Within r²SCAN+rVV10, a slab model of the monoclinic HfO₂ (1̄11) surface (P21/c, free-standing, 6 cation layers) (dysprosium doping in the second cation plane, 2 Dy in place of Hf plus 1 O vacancy per 44 Å², bare surfaces) (remark: this method missed its lab check; includes a move of the O vacancy to the surface) is found to have a segregation energy of Dy from the film's middle, negative if favorable of -0.538 eV per Dy.